First-principles data

Compound; Symmetry; System; Method; Remark; Result
freestanding Hf₀.₅Zr₀.₅O₂ membrane with (101) faces and 6 cation layers, derived from the tetragonal P42/nmc polymorph; -; indexed on a 3.6 × 3.6 × 5.2 Å cell, Hf and Zr in alternate planes, bare, doped with 2 N for O and 1 O vacancy per 45 Å² cell, dopants in the outermost cation layer; PBEsol on r²SCAN+rVV10 geometries; "the same calculation in r2SCAN+rVV10 missed its lab check; the doped film is only metastable; the doped film is only metastable with the dopants in the middle"; segregation energy E_seg relative to the slab center (negative = favorable) -0.283 eV per N
Cu (111), bare; -; diethyl disulfide adsorbed, lateral cell area: 0.88 nm²; RPBE//r²SCAN+rVV10; "not checked against measurements; crowded by its periodic images"; molecular adsorption energy (negative if bound) 0.29 eV
Si3Ge (P-4m2) with In on 0.694% of the Si sites (2.5×10²⁰ cm⁻³); -; ordered alloy, periodic array of neutral dopants, site beside 2 Si and 2 Ge, at the undoped r2SCAN lattice, site symmetry mm2; r2SCAN; "not checked against measurements; another form is close in energy, and other methods may prefer it"; change in the hole Fermi energy due to spin-orbit coupling (measured down from the valence band edge, rigid-band undoped host, same hole count) 0.035 eV
AlAs; F-43m; slip by 1/2[1-10] on (111), in the shuffle set, with 10×10²⁰ free holes per cm³; r2SCAN; not checked against measurements; "γus (normal and lateral relaxation) 1076 mJ/m²; normalized displacement at the GSFE curve maximum, with sideways relaxation also allowed 0.5"